Computed values

Task: estimate the r2SCAN with HSE06 band edges result for the point defect F$_{O}$ in orthorhombic Li$_2$Mg$_2$(SO$_4$)$_3$ [Pbcn] (crystallographic site 8d, x/a = 0.06, y/b = 0.45, z/c = 0.64).
Answer: transition level ε(0/−) measured from the VBM 3.88 eV and transition level ε(0/−) measured down from the CBM 3.89 eV

Q: What does r2SCAN give for the (0001) surface of CaCO3 [P321] (ending in half a plane of Ca over CO3)?
A: The Δz of surface Ca (positive away from the slab center) is -0.28 Å.

Q: What does DD-RSH-CAM give for Li on Cd's site in Cd2SnGeP4 [I-4] (site 2c at 0 0.5 0.25)?
A: The transition level ε(0/−) measured from the VBM is 0.03 eV and the transition level ε(0/−) measured down from the CBM is 1.40 eV.

Q: What does r2SCAN give for the (10$\bar{1}$0) surface plane of hexagonal BaAgZn [P$\bar{6}$m2] (terminated by Ba over Ag)?
A: The vacuum work function is 2.30 eV.

Q: What does r2SCAN with HSE06 band edges give for Pb vacancy in Pb(OH)I [Pnma]?
A: The transition level ε(−/2−) measured from the VBM is 0.83 eV and the transition level ε(−/2−) measured down from the CBM is 2.85 eV.

Q: What does HSE06 give for the point defect V$_{S}$ in orthorhombic BaAuSF [Cmme]?
A: The transition level ε(+/0) measured from the VBM is 0.02 eV, the transition level ε(+/0) measured down from the CBM is 2.34 eV, the transition level ε(0/2−) measured from the VBM is 1.95 eV and the transition level ε(0/2−) measured down from the CBM is 0.41 eV.

Q: What does r2SCAN give for the point defect V$_{O}^{×}$ in cubic Ti$_4$Ni$_2$O [Fd$\bar{3}$m] (in the oxygen-rich limit)?
A: The E$_f$ is 6.34 eV.

Q: What does r2SCAN+rVV10 give for a randomly substituted solid solution of Sn$_{0.619}$Nb$_{0.381}$Se$_2$ [P$\bar{3}$m1]?
A: The V/N is 25.5 Å^3/atom.

Task: estimate the r2SCAN result for the (110) surface plane of orthorhombic NdZn$_2$ [Imma] (terminated by Zn over Nd).
Answer: surface energy γ 1.21 J m⁻²

Q: What does r2SCAN+rVV10 with HSE06 band edges give for the point defect V$_{Mg}$ in rhombohedral MgGeTe$_2$ [R$\bar{3}$m] (under the most favorable growth conditions for the defect) (remark: Its formation energy is below zero at every Fermi level, so either the crystal takes up this defect in bulk, or a competing phase that would limit it isn't listed)?
A: The formation energy at the VBM for charge state 0 is -0.26 eV, the formation energy at the VBM for charge state -1 is -0.26 eV and the formation energy at the VBM for charge state -2 is -0.26 eV.

Q: What does r2SCAN with HSE06 band edges give for the point defect H$_{i}$ in orthorhombic P$_2$O$_5$ (diphosphorus pentoxide) [Fdd2]?
A: The transition level ε(+/−) measured from the VBM is 4.59 eV and the transition level ε(+/−) measured down from the CBM is 3.03 eV.

Q: What does r2SCAN with HSE06 band edges give for N on S's site in Li2CdSiS4 [Pmn21] (site 2a at 0 0.69 0.34) (remark: further charges may be stable)?
A: The number of unpaired electrons per defect of charge +2 is 1, the number of unpaired electrons per defect of charge 0 is 1 and the number of unpaired electrons per defect of charge -1 is 0.00.

Q: What does r2SCAN with HSE06 band edges give for a vanadium-on-Ga antisite defect in orthorhombic GaVO$_4$ (gallium vanadate) [Cmcm]?
A: The emission FWHM at room temperature for hole capture in charge state 0 is 0.56 eV.

Q: What does r2SCAN+U+rVV10 give for the (10-10) surface of Cs3Cr2Br9 [P63/mmc] (ending in half a plane of Cs over Br)?
A: The mean of the two principal surface stresses (tension positive) is 0.0 N/m.

Task: estimate the r2SCAN with HSE06 band edges result for the point defect H$_{i}$ in tetragonal BaMgAsF [P4/nmm] (under the most favorable growth conditions for the defect).
Answer: E$_{form}$ (E$_F$ at midgap) 1.57 eV

Task: estimate the r2SCAN result for Ag migration by the interstitial mechanism in InGaZnO4 [P2/m] (ordered crystalline, charge +2, unpaired electrons: 1) (remark: In r2SCAN a form with the displaced host atom further from the guest, or the host further rearranged, lies up to 0.2 eV below the lowest compact form).
Answer: migration energy barrier along the [0 1 0] direction 0.73 eV and two-dimensional migration barrier ΔE$_m$ in the (0 0 1) plane (upper limit) 0.91 eV